DFT results

formula, symmetry, method, remark, result, observed
Co3Ni3Cu, P6_3/m, MACE-MPA-0 (machine-learned potential), -, shear modulus (Hill average) 86.00 GPa; Young's modulus (Hill average) 223.9 GPa; elastic constant C11 317.8 GPa; elastic constant C12 147.9 GPa; elastic constant C13 101.5 GPa; elastic constant C33 356.7 GPa, -
Sr2LaF8, Immm, PET-MAD-S 1.6 (machine-learned potential), -, shear modulus (Hill average) 31.04 GPa; Young's modulus (Hill average) 82.73 GPa; Poisson's ratio (Hill average) 0.333; longitudinal speed of sound in a polycrystal 4.871 km/s; transverse speed of sound in a polycrystal 2.439 km/s; elastic Debye temperature 342.2 K, -
Hf4ZnAlN2, P-6m2, PET-OMat-S (machine-learned potential), -, shear modulus (Hill average) 82.29 GPa; Young's modulus (Hill average) 206.4 GPa; elastic constant C11 260.5 GPa; elastic constant C12 80.47 GPa; elastic constant C13 89.41 GPa; elastic constant C33 222.5 GPa, -
MgHg2ZnSe4, I-42m, r²SCAN, -, shear modulus (Hill average) 17.28 GPa; Young's modulus (Hill average) 46.77 GPa; elastic constant C11 67.57 GPa; elastic constant C12 46.55 GPa; elastic constant C13 46.35 GPa; elastic constant C33 64.68 GPa, -
Sr5MgIn4, P4/mmm, PET-OMat-S (machine-learned potential), doubtful: it relaxed to a cell whose proportions differ from the given one's by over 8%, shear modulus (Hill average) 18.96 GPa; Young's modulus (Hill average) 46.17 GPa; elastic constant C11 43.50 GPa; elastic constant C12 18.00 GPa; elastic constant C13 19.82 GPa; elastic constant C33 43.10 GPa, -
TiRhP, F-43m, PET-OMAD-S (machine-learned potential), -, shear modulus (Hill average) 65.02 GPa; Young's modulus (Hill average) 175.1 GPa; elastic constant C11 244.8 GPa; elastic constant C12 162.1 GPa; elastic constant C44 88.06 GPa; Poisson's ratio (Hill average) 0.346, -
AgCuF3, Pnma, GGA-PBEsol, -, shear modulus (Hill average) 21.59 GPa; Young's modulus (Hill average) 60.43 GPa; Poisson's ratio (Hill average) 0.400; longitudinal speed of sound in a polycrystal 4.533 km/s; transverse speed of sound in a polycrystal 1.853 km/s; elastic Debye temperature 272.3 K, -
Sr3MgIn, Cmcm, SevenNet-l3i5 (machine-learned potential), -, shear modulus (Hill average) 10.32 GPa; Young's modulus (Hill average) 26.23 GPa; Poisson's ratio (Hill average) 0.271; longitudinal speed of sound in a polycrystal 3.078 km/s; transverse speed of sound in a polycrystal 1.726 km/s; elastic Debye temperature 169.3 K, -
Zn3HgSe2Te2, Amm2, MACE-MPA-0 (machine-learned potential), -, shear modulus (Hill average) 18.64 GPa; Young's modulus (Hill average) 49.18 GPa; Poisson's ratio (Hill average) 0.319; longitudinal speed of sound in a polycrystal 3.448 km/s; transverse speed of sound in a polycrystal 1.776 km/s; elastic Debye temperature 193.9 K, -
CsRb4CuSb2, R-3m, SevenNet-0 (machine-learned potential), -, shear modulus (Hill average) 4.21 GPa; Young's modulus (Hill average) 11.38 GPa; elastic constant C11 21.16 GPa; elastic constant C12 10.05 GPa; elastic constant C13 6.84 GPa; elastic constant C33 25.56 GPa, -
Rb2VF2Cl4, C2/m, GGA-PBEsol, -, shear modulus (Hill average) 6.20 GPa; Young's modulus (Hill average) 15.76 GPa; largest spin moment on one atom 0.762 μB; Poisson's ratio (Hill average) 0.271; longitudinal speed of sound in a polycrystal 2.585 km/s; transverse speed of sound in a polycrystal 1.449 km/s, -
Hf3Zr2TiGe3, Amm2, MACE-MPA-0 (machine-learned potential), -, shear modulus (Hill average) 65.66 GPa; Young's modulus (Hill average) 169.9 GPa; highest zone-centre vibration of the computed cell 249.3 cm⁻¹; energy of mixing from HfTiGe and HfZrGe in the P-62m structure 9.242 meV/atom; Poisson's ratio (Hill average) 0.293; longitudinal speed of sound in a polycrystal 4.838 km/s, -
Mg3Ge2, P4_32_12, MACE-MPA-0 (machine-learned potential), doubtful: it relaxed to a cell whose proportions differ from the given one's by over 8%, shear modulus (Hill average) 8.63 GPa; Young's modulus (Hill average) 24.31 GPa; elastic constant C11 43.43 GPa; elastic constant C12 38.75 GPa; elastic constant C13 50.15 GPa; elastic constant C33 89.35 GPa, -
La6RhCo, R-3, SevenNet-0 (machine-learned potential), -, shear modulus (Hill average) 5.45 GPa; Young's modulus (Hill average) 15.52 GPa; elastic constant C11 40.06 GPa; elastic constant C12 30.83 GPa; elastic constant C13 28.65 GPa; elastic constant C33 50.79 GPa, -
LaNi2PN, Cmcm, MACE-MPA-0 (machine-learned potential), -, shear modulus (Hill average) 61.80 GPa; Young's modulus (Hill average) 159.9 GPa; highest zone-centre vibration of the computed cell 404.3 cm⁻¹; Poisson's ratio (Hill average) 0.293; longitudinal speed of sound in a polycrystal 5.361 km/s; transverse speed of sound in a polycrystal 2.899 km/s, -
Ca3LaRh4Sn8, Cm, PET-OMat-S (machine-learned potential), -, shear modulus (Hill average) 26.83 GPa; Young's modulus (Hill average) 70.80 GPa; highest zone-centre vibration of the computed cell 180.2 cm⁻¹; energy of mixing from CaRhSn2 and LaRhSn2 in the Cmcm structure -0.733 meV/atom; Poisson's ratio (Hill average) 0.320; longitudinal speed of sound in a polycrystal 3.733 km/s, -
Ca2LaInSeS3, Pm, MACE-MPA-0+D3(BJ) (machine-learned potential), -, shear modulus (Hill average) 20.75 GPa; Young's modulus (Hill average) 52.53 GPa; highest zone-centre vibration of the computed cell 242.6 cm⁻¹; energy of mixing from Ca2LaInSe4 and Ca2LaInS4 in the P2/m structure -1.616 meV/atom; Poisson's ratio (Hill average) 0.266; longitudinal speed of sound in a polycrystal 3.926 km/s, -
Zr2NiAsP, P6_3/mmc, PET-OMat-S (machine-learned potential), -, shear modulus (Hill average) 73.83 GPa; Young's modulus (Hill average) 189.5 GPa; elastic constant C11 255.3 GPa; elastic constant C12 112.1 GPa; elastic constant C13 100.0 GPa; elastic constant C33 193.5 GPa, -
BeHg3TeS3, Amm2, GGA-PBEsol, -, shear modulus (Hill average) 19.32 GPa; Young's modulus (Hill average) 52.21 GPa; highest zone-centre vibration of the computed cell 528.9 cm⁻¹; energy of mixing from BeHg3Te4 and BeHg3S4 in the Amm2 structure -11.39 meV/atom; Poisson's ratio (Hill average) 0.351; longitudinal speed of sound in a polycrystal 3.445 km/s, -
MgCu2SiS2Te2, Fmm2, GGA-PBEsol, -, shear modulus (Hill average) 23.52 GPa; Young's modulus (Hill average) 62.84 GPa; highest zone-centre vibration of the computed cell 432.2 cm⁻¹; Poisson's ratio (Hill average) 0.336; longitudinal speed of sound in a polycrystal 4.518 km/s; transverse speed of sound in a polycrystal 2.246 km/s, -
Mg2B, P-3m1, PET-OMat-S (machine-learned potential), -, shear modulus (Hill average) 41.95 GPa; Young's modulus (Hill average) 102.4 GPa; elastic constant C11 169.4 GPa; elastic constant C12 28.29 GPa; elastic constant C13 15.88 GPa; elastic constant C33 106.2 GPa, -
Sc2Al3Si2, C2/m, SevenNet-0 (machine-learned potential), -, shear modulus (Hill average) 28.43 GPa; Young's modulus (Hill average) 76.92 GPa; highest zone-centre vibration of the computed cell 390.6 cm⁻¹; Poisson's ratio (Hill average) 0.353; longitudinal speed of sound in a polycrystal 6.345 km/s; transverse speed of sound in a polycrystal 3.026 km/s, -
Hg3ZnSe2Te2, R3m, Stillinger-Weber (force field), -, shear modulus (Hill average) 16.79 GPa; Young's modulus (Hill average) 45.18 GPa; elastic constant C11 68.55 GPa; elastic constant C12 36.46 GPa; elastic constant C13 36.74 GPa; elastic constant C33 83.10 GPa, -
AlSe, R-3m, rVV10, doubtful: it relaxed to a cell whose proportions differ from the given one's by over 8%, shear modulus (Hill average) 16.81 GPa; Young's modulus (Hill average) 42.78 GPa; Poisson's ratio (Hill average) 0.272, -
Al3GaN3P, Pm, SevenNet-l3i5 (machine-learned potential), -, shear modulus (Hill average) 64.85 GPa; Young's modulus (Hill average) 168.6 GPa; highest zone-centre vibration of the computed cell 680.0 cm⁻¹; energy of mixing from Al4N3P and Ga4N3P in the Pm structure 1.044 meV/atom; Poisson's ratio (Hill average) 0.300; Vickers hardness (empirical estimate) 9.792 GPa, -
In3P2As, P63mc, GGA-PBEsol, -, shear modulus (Hill average) 29.91 GPa; Young's modulus (Hill average) 77.42 GPa; elastic constant C11 106.2 GPa; elastic constant C12 46.19 GPa; elastic constant C13 34.05 GPa, -
alpha-PbO2-type GeO2, Pbcn, GGA-PBEsol, -, shear modulus (Hill average) 132.9 GPa; Young's modulus (Hill average) 336.5 GPa; Poisson's ratio (Hill average) 0.266; longitudinal speed of sound in a polycrystal 8.155 km/s; transverse speed of sound in a polycrystal 4.603 km/s; elastic Debye temperature 726.5 K, "GeO2 (amorphous): shear modulus 18 GPa, Poisson's ratio 0.209 (298 K), longitudinal speed of sound 3.61 km/s (290 K), transverse speed of sound 2.21 km/s (290 K); GeO2 (amorphous, glass): Young's modulus 43.3 GPa; GeO2 (rutile, P42/mnm): Debye temperature 773.3 K (293 K, from elastic constants, Hill average of single-crystal elastic constants, ultrasonic pulse)"
KGaSe2, C2/c, PET-OMat-S (machine-learned potential), -, shear modulus (Hill average) 7.23 GPa; Young's modulus (Hill average) 18.39 GPa; Poisson's ratio (Hill average) 0.272; longitudinal speed of sound in a polycrystal 2.571 km/s; transverse speed of sound in a polycrystal 1.439 km/s; elastic Debye temperature 150.6 K, -
InAlGaBP4, Pm, GFN1-xTB (tight binding), -, shear modulus (Hill average) 21.95 GPa; Young's modulus (Hill average) 59.80 GPa; energy of mixing from InAl2BP4 and InGa2BP4 in the Amm2 structure -21.27 meV/atom; Poisson's ratio (Hill average) 0.362; Vickers hardness (empirical estimate) 3.315 GPa; longitudinal speed of sound in a polycrystal 5.356 km/s, -
Fe3Co4Pd3, P3m1, EAM (force field), -, shear modulus (Hill average) 49.50 GPa; Young's modulus (Hill average) 134.0 GPa; elastic constant C11 232.2 GPa; elastic constant C12 142.7 GPa; elastic constant C13 97.84 GPa; elastic constant C33 238.7 GPa, -
Cu3BiSe4, Pmn2_1, SevenNet-l3i5 (machine-learned potential), -, shear modulus (Hill average) 9.71 GPa; Young's modulus (Hill average) 27.58 GPa; Poisson's ratio (Hill average) 0.420; longitudinal speed of sound in a polycrystal 3.370 km/s; transverse speed of sound in a polycrystal 1.250 km/s; elastic Debye temperature 146.7 K, -
Cu2CdO4, I41/a, GGA-PBEsol, -, shear modulus (Hill average) 52.55 GPa; Young's modulus (Hill average) 140.5 GPa; elastic constant C11 193.1 GPa; elastic constant C12 96.15 GPa, -